Mg₂OS (Pmmn, no. 59) | r²SCAN | theoretical energy gap 3.94 eV
Hf₂ScSb (I4̄, no. 82) | r²SCAN | theoretical density 9.59 g/cm3 | energy relative to competing phases 74 meV per atom | E_coh 5.35 eV/atom | DOS at the Fermi level 0.79 per eV per atom
KScO2 (R-3m) | r²SCAN+rVV10 | modulus of elasticity in shear 72 GPa | E-modulus 178 GPa
V₂Ti₂C₃(001) surface (C2/m, no. 12) | GGA-PBEsol | work function 3.68 eV
SnGaV₄C₂ (P6̄m2, no. 187) | r²SCAN | theoretical density 6.88 g/cm3 | energy relative to competing phases 46 meV per atom | E_coh 5.46 eV/atom | DOS at the Fermi level 0.59 per eV per atom
LaBa₂SbO₆ (R3̄, no. 148) | HSE06 | cell volume per atom 16.0 Å3/atom
Zn₉AgMn₂ (P4/mmm, no. 123) | r²SCAN | bulk elastic modulus 97 GPa
MgAl10O16 (R3m), (11-20) surface | r²SCAN | γ_surf 2.03 J/m²
InN, interstitial Cu | r²SCAN | E_b of one added Cu atom -2.53 eV | relaxation volume of one Cu interstitial 12.6 Å3 | total magnetic moment of the cell with one extra Cu atom relative to the pristine cell 0.00 μB
Ru₂Si (Pnma, no. 62) | r²SCAN | cell volume per atom 13.0 Å3/atom
ZrSi₂O₆ (C2/c, no. 15) | HSE06 | magnetic moment per atom 0.00 μ_B/atom
SnCa₇N₆ (Ibam, no. 72), Mo replacing Sn | r²SCAN, against HSE06's band edges | trap depth of the deepest defect level, relative to the nearest band edge 0.40 eV